crystal & case & theory & remark & result \\
\hline
clean (010)-oriented NiSi surface (Pnma convention, b shorter than a and c) & surface Si atom (bonded to 4 Ni and Si, and to Si of the adsorbate; 0.1 Å above the adsorbate-free surface's top heavy atom) beside reacted SiHCl3 (split into Cl2HSi (on Ni and Si) and Cl (on Si)), adsorbate coverage of 0.89 per nm² & r²SCAN ΔSCF on r²SCAN+rVV10 geometries & its lab check passed, but had no case like this; the thin slab distorts; the surface is metastable, as it has a lower form; other products may be lower & Si 2p3/2 core-level binding energy (CLBE, Fermi-level reference, aligned to one measured peak) 99.18 eV; Si 2p3/2 binding energy shift relative to the substrate peak -0.39 eV; initial-state contribution to the substrate-referenced silicon 2p3/2 binding-energy shift -0.43 eV; final-state contribution to the Si 2p3/2 core-level shift relative to the substrate peak 0.04 eV \\
Si(100)-(2×1) with the dangling bond of every dimer atom saturated by one H & surface Si atom (bonded to H and 2 Si, and to Ge of the adsorbate; level with the adsorbate-free surface's top heavy atom) beside reacted GeCl4 (split into Cl3Ge (on Si) and Cl (on Si)), adsorbate coverage of 0.85 per nm² & r²SCAN ΔSCF on r²SCAN+rVV10 geometries & its lab check passed, but had no case like this; other products may be lower & Si 2p3/2 BE (vs. E$_{vac}$ of the adsorbate-free surface, one-point calibration to experiment) 104.39 eV; Si 2p3/2 binding energy shift relative to the substrate peak 0.54 eV; initial-state contribution to the substrate-referenced silicon 2p3/2 binding-energy shift 0.33 eV; final-state contribution to the Si 2p3/2 core-level shift relative to the substrate peak 0.21 eV \\